[DFT-r2SCAN] Th2P2SeS [P2_1/m, no. 11], 2/2 superlattice: average distance between S and its 5 nearest neighbours = 2.986 angstrom, average distance between Se and its 5 nearest neighbours = 3.081 angstrom